First-principles data

compound & system & theory & remark & result \\
\hline
6-atom Bi nanocluster on a single-layer 1T-SnS2 nanosheet & lowest-energy structure found, unreacted with the surface & HSE06+D3(BJ)//r²SCAN+rVV10 & the same calculation in r2SCAN+rVV10 missed its lab check & binding energy per atom against free atoms (positive if bound) 2.34 eV; energy to split into adsorbed clusters of 4 and 2 atoms 1.75 eV \\
amorphous In-Ga-Zn oxide (In:Ga:Zn = 3:2:1) & O atom (bonded to 2 Ga and 1 Zn; 2.56 Å from the defect) at interstitial H (charge -1; as H on metal; nearest metals Zn at 1.7 Å, Zn at 1.8 Å, Ga at 3.1 Å, Zn at 3.1 Å and Ga at 3.2 Å) & DFT-r2SCAN & such values missed their lab check; a learned potential made the glass; usually not the lowest form at this charge & quadrupole coupling C_Q of ¹⁷O 5.58 MHz; field-gradient asymmetry η 0.51 \\
clean (110) surface of molybdenum & surface Mo atom (bonded to 10 Mo, and to I of the adsorbate; level with the adsorbate-free surface's top heavy atom; one of 6 alike) beside intact adsorbed TiI4, areal coverage of 0.89 per square nanometer & r²SCAN on r²SCAN+rVV10 geometries & partly dissociated, with a bond stretched by over 18%; at best metastable, as a reacted form is lower & Bader charge of Mo (ground state) 0.04 e; Bader charge of Mo (with the core hole, counting its charge) -0.39 e; range of the initial-state Mo 3d5/2 shifts over the like atoms (highest less lowest) 0.08 eV \\
metathesis reaction RuOF4 + Al(CH3)2Cl → RuOClF3 + Al(CH3)2F in the gas phase & - & PBE0-D3(BJ)//ωB97X-D3(BJ) & not checked against measurements & transition-state enthalpy at 298 K (relative to the separated reactants, singlet path, step 2 of 2) -76.3 kJ/mol \\